Computed values

formula; space group; method; atomic volume [Å3/atom]
potassium cyanide; R3m; BEEF-vdW; 21.1